Simulation summary

crystal; theory; transition-state C–N bond length for the bond being broken [angstrom]; magnitude of the TS imaginary frequency with the slab atoms held fixed [cm⁻¹]; transition-state net Bader charge of the adsorbate [e]; ZPE correction to the forward barrier [eV]
the reaction CH3NCH* → CH3N* + CH* on Al-terminated NiAl(100); rev-vdW-DF2; 2.66; 216; -2.75; -0.10